DFT results

* dried amorphous SiO2, with strained, exposed Si and 1.4 free OH per nm², C atom (bonded to O and 2 C) of intact adsorbed acetone, coverage 0.69 per nm²: PBEsol ΔSCF on r²SCAN+rVV10 geometries (remark: not checked against measurements; one small patch, and a learned potential made the glass; the surface is metastable, as it has a lower form; at best metastable, as a reacted form is lower; less sure, as electrons probably drifted into a level that the hole pulls down) core-level C 1s binding-energy shift (relative to C bonded to O and 2 C in gaseous acetone) 0.82 eV